| formula | symmetry | theory | result |
|---|---|---|---|
| K₂Th(AsO₄)₂ | P2₁/c, #14 | r²SCAN | principal component of the electric field gradient at the thorium site 29.1 ×10²¹ V/m²; Th-site field-gradient asymmetry parameter 0.96; Th NQCC (absolute value) 2189 MHz; highest-frequency Th NQR line 583 MHz |
| NbW5 | Cmmm | r²SCAN | principal component of the electric field gradient at the niobium site 0.38 ×10²¹ V/m²; Nb-site field-gradient asymmetry parameter 0.15; Nb NQCC (absolute value) 2.97 MHz; highest-frequency Nb NQR line 0.495 MHz |